Computed values

Within GGA-PBEsol, FeTlO3 (R-3) (remark: not the ground state) is found to have a density of states within about 0.4 eV of the Fermi level of 0.464 states/eV per atom, a spin polarisation near the Fermi level of -33.80 % and a largest spin moment on one atom of 1.841 μB. Within r²SCAN+rVV10, substitutional Mn on the Ti site ($\mathrm{Mn_{Ti}}$) (site 2 of 2) in Ti$_{2}$Ir$_{3}$Rh$_{3}$ (P$\bar{6}$m2, hexagonal) (1/6 substitution) is found to have a density of states within about 0.4 eV of the Fermi level of 0.753 states/eV per atom, a spin polarisation near the Fermi level of 2.66 %, a net spin moment of the cell of 3.123 μB and a largest spin moment on one atom of 3.643 μB. A neutral missing Zn atom ($\mathrm{v_{Zn}}$) (site 3 of 4) in Mg$_{3}$Zn$_{4}$S$_{7}$ (Cm, monoclinic) (42-atom supercell) was studied in mBEEF, where its net spin moment of the cell equals 2 μB and its largest spin moment on one atom equals 0.246 μB. Li$_{4}$Ba$_{2}$As$_{3}$P (Amm2, orthorhombic) was studied in PET-OMAD-S (machine-learned potential), where its energy of formation equals -0.87 eV/atom. Ba$_{2}$GeP$_{2}$ (P2$_{1}$/c, monoclinic) was studied in GGA-PBEsol, where its energy of formation equals -0.89 eV/atom. Within r²SCAN+rVV10, substitutional As on the Se site ($\mathrm{As_{Se}}$) (5-fold site) in MnSe (Amm2, orthorhombic) (1/12 substitution) is found to have a substitution energy of 1.69 eV. Within rev-vdW-DF2, Y$_{3}$Sc$_{2}$SiTe$_{5}$ (C2/m, monoclinic) (remark: doubtful: it includes the strain energy of another functional's geometry) is found to have an energy of formation of -1.36 eV/atom. A neutral missing Ba atom ($\mathrm{v_{Ba}}$) (5-fold site) in Ba$_{5}$InAl$_{5}$ (P$\bar{6}$m2, hexagonal) (33-atom supercell) was studied in r²SCAN+SOC, where its density of states within about 0.4 eV of the Fermi level equals 0.654 states/eV per atom. Within HLE17, the (010) surface of ZnGaNO (Pmc21) (16.7 Å film) is found to have an electron affinity of 5.09 eV. MnCo$_{3}$Al$_{4}$ (P4/mmm, tetragonal) was studied in GGA-PBEsol, where its net moment equals 0.22 μB/atom. Within PET-MAD-S 1.6 (machine-learned potential), Ca$_{2}$Ag$_{7}$AuP$_{4}$ (Pm, monoclinic) is found to have a volume of 18.8 Å³/atom. Within HISS, the (001) surface of FePSe (P21/c) (7.9 Å film) is found to have a work function of 5.00 eV. Within HSE, substitutional Zn on the Cd site ($\mathrm{Zn_{Cd}}$) in Na$_{2}$CdSTe (P3m1, trigonal) (1/9 substitution) is found to have a computed widest gap near the Fermi level of 2.203 eV and a computed gap between filled and empty levels of 2.203 eV. YHfSb (P4/nmm) was studied in GGA-PBEsol, where its bulk modulus equals 93 GPa. The (10$\bar{1}$0) surface of Co$_{3}$Si$_{2}$ (P$\bar{3}$m1, trigonal) (d$_{slab}$ = 9.7 Å) was studied in GGA-PBEsol, where its mean distance to the nearest neighbour equals 2.226 Å, its distance between the film's outermost nuclei equals 8.563 Å and its shortest distance between two atoms equals 2.154 Å. Substitutional Al on the Ga site ($\mathrm{Al_{Ga}}$) in Mg$_{2}$PdGa$_{3}$ (P6$_{3}$/mmc, hexagonal) (1/18 substitution) was studied in optPBE-vdW, where its density of states within about 0.4 eV of the Fermi level equals 0.278 states/eV per atom. Within GGA-PBEsol, the (10$\bar{1}$1) surface of RuIr$_{4}$ (R$\bar{3}$m, rhombohedral) (d$_{slab}$ = 7.0 Å) is found to have a surface energy of 3.27 J/m2. Within TM, substitutional Sn on the Ti site ($\mathrm{Sn_{Ti}}$) (site 3 of 4) in Hf$_{3}$Ti$_{4}$CN$_{6}$ (R3m, rhombohedral) (doped with 8.33% tin) is found to have a density of states within about 0.4 eV of the Fermi level of 0.355 states/eV per atom. Substitutional Se on the As site ($\mathrm{Se_{As}}$) (site 4 of 8) in In$_{3}$Ga$_{2}$Al$_{3}$As$_{8}$ (Cm, monoclinic) (1/24 substitution) was studied in SOGGA (remark: doubtful: it includes the strain energy of another functional's geometry), where its substitution energy equals 0.08 eV. Within HSE, substitutional Hf on the Sc site ($\mathrm{Hf_{Sc}}$) in ScGaAl (P$\bar{6}$m2, hexagonal) (1/12 substitution) is found to have a density of states within about 0.4 eV of the Fermi level of 0.292 states/eV per atom. Substitutional C on the N site ($\mathrm{C_{N}}$) in Ba$_{4}$N$_{2}$FBr (R$\bar{3}$m, rhombohedral) (1/8 substitution) was studied in HISS, where its computed widest gap near the Fermi level equals 1.536 eV, its computed gap between filled and empty levels equals 1.536 eV, its net spin moment of the cell equals 1 μB and its largest spin moment on one atom equals 0.702 μB. Substitutional Br on the P site ($\mathrm{Br_{P}}$) in MnP-type WP (1/16 substitution) was studied in r²SCAN+D3(BJ), where its density of states within about 0.4 eV of the Fermi level equals 0.482 states/eV per atom. YScS$_{3}$ (Cmcm, orthorhombic) was studied in r²SCAN, where its volume equals 20.7 Å³/atom. The (0 1 0) surface of V$_{5}$Si (Cmmm, orthorhombic) (d$_{slab}$ = 6.1 Å) was studied in GGA-PBEsol, where its density of states within about 0.2 eV of the Fermi level equals 1.629 states/eV per atom. Within SCAN+rVV10, the neutral Ca self-interstitial ($\mathrm{Ca_{i}}$) in Ca$_{4}$Mg$_{3}$ (R$\bar{3}$, rhombohedral) (calcium-rich, 28 atoms/cell) (remark: doubtful: it includes the strain energy of another functional's geometry) is found to have a defect formation energy of 1.20 eV. Within r²SCAN, Rb substituting for Na in NaLiZnTe2 (P3m1) (1 in 9) is found to have a computed widest gap near the Fermi level of 1.366 eV and a computed gap between filled and empty levels of 1.366 eV. Within r²SCAN, Ti$_{4}$NbGe$_{3}$ (I4/mcm, tetragonal) is found to have a volume of 16.1 Å³/atom. Substitutional Sb on the Pd site ($\mathrm{Sb_{Pd}}$) in pyrite-type PdN$_{2}$ (Pa$\bar{3}$, cubic) (1/8 substitution) was studied in N12, where its computed gap between filled and empty levels equals 0.000 eV. Within r²SCAN+D3(BJ), a two-dimensional crystal of BiInSb$_{2}$Te$_{6}$ (Pm, monoclinic) (layer number N = 1) (remark: doubtful) is found to have an electron affinity of 4.79 eV. Within BLYP, a neutral missing C atom ($\mathrm{v_{C}}$) in Y$_{2}$CN$_{2}$O$_{2}$ (P6$_{3}$/mmc, hexagonal) (42-atom supercell, referenced to the pure elements) (remark: doubtful: it includes the strain energy of another functional's geometry) is found to have a defect formation energy of 3.03 eV. Within HSE, a film, in (110) orientation, of La$_{2}$Ti$_{2}$O$_{7}$ (approximately 12 Å thick, indexed in the ordered unit cell, with Se on the outermost O sites) is found to have a computed band gap of 3.92 eV. Within WC, substitutional As on the S site ($\mathrm{As_{S}}$) (next to 1 Cu and 3 Sc) in YSc$_{4}$CuS$_{8}$ (R3m, rhombohedral) (1/16 substitution) (remark: doubtful: it includes the strain energy of another functional's geometry) is found to have a substitution energy of 2.88 eV.